- InGa3SbAs3 [Amm2]: WC (remark: doubtful: it includes the strain energy of another functional's geometry) excess enthalpy over a mechanical mixture of Amm2 InGa3Sb4 and Amm2 InGa3As4 45.57 meV atom⁻¹